compound & case & functional & remark & result \\
\hline
bare Ge(100), with buckled dimers (p(2×2)) & O atom (bonded to 2 Ge of the surface) of adsorbed atomic O, coverage 0.78 per nm² & r2SCAN on r2SCAN+rVV10 geometries & a bond of the surface opens & Bader charge on O in the ground state -1.24 e; Q_Bader of O (final state, incl. core-hole charge) -0.78 e; Bader electron gain ΔN of the adsorbate in response to core ionization (overestimates the transferred charge) 0.54 \\
pristine monoclinic HfO₂(001) & etch step SF6(g) → 2 F (each on 2 Hf) + SF4 (on 1 O), with the surface's O-Hf formed, and Hf-O parted (SF6 breaking its S-F bond), A = 1.06 nm² per surface cell & transition-state theory on r2SCAN+rVV10 & not checked against measurements; the surface is metastable, as it has a lower form & log10 r (r in s⁻¹ per free site) from the gas phase at 1 Torr, 25 °C -7.3; log10 r (r in s⁻¹ per free site) from the gas phase at 1 Torr, 250 °C -2.7; log10 r (r in s⁻¹ per free site) from the gas phase at 1 Torr, 600 °C 0.1; log10 k_ads→TS (s⁻¹) at 25 °C, adsorbed state as reactant -3.6; log10 k_ads→TS (s⁻¹) at 250 °C, adsorbed state as reactant 3.9; log10 k_ads→TS (s⁻¹) at 600 °C, adsorbed state as reactant 8.0 \\
amorphous W₃₆Si₁₄N₅₀ with one W atom replaced by K & average over sites & PBEsol on r2SCAN geometries & not checked against measurements; a learned potential made the glass; only 1 site gave a value; sites were chosen for an easy hop of the host's atom & binding energy to a neighboring W vacancy (positive = attractive) 0.94 eV \\
β-SiC & C–C complex (C_Si–C_Si), ground-state configuration in each charge state & r2SCAN & not checked against measurements & P_min (q = +2, E_F at VBM), lowest principal value of the elastic dipole tensor P_ij (P > 0 for expansion) -27.8 eV; middle eigenvalue of the elastic dipole tensor, charge state +2, E_F at the valence band maximum (positive for lattice expansion) -25.5 eV; elastic dipole tensor, max. principal value (q = +2, E_F at VBM, > 0 for expansion) -7.9 eV \\